Computed values

Within r²SCAN + SOC, BaMg2 (space group P63/mmc) (r2SCAN structure) is found to have a ballistic-limit conductance per cross-sectional area, current crossing the (0001) plane of 0.172 ×10¹⁵ S/m², a ballistic-limit conductance per cross-sectional area, current crossing the (10-10) plane of 0.366 ×10¹⁵ S/m², a ballistic-limit conductance per cross-sectional area, current crossing the (11-20) plane of 0.375 ×10¹⁵ S/m² and a ballistic-limit conductance per cross-sectional area, current crossing the (10-11) plane of 0.337 ×10¹⁵ S/m².
Heusler LiAg2In (space group Fm-3m) was studied in HSE06 (remark: not checked against measurements), where its ballistic-limit conductance per cross-sectional area, current crossing the (001) plane equals 0.803 ×10¹⁵ S/m², its ballistic-limit conductance per cross-sectional area, current crossing the (110) plane equals 0.774 ×10¹⁵ S/m², its ballistic-limit conductance per cross-sectional area, current crossing the (111) plane equals 0.801 ×10¹⁵ S/m² and its direction-averaged specific Sharvin conductance equals 0.791 ×10¹⁵ S/m².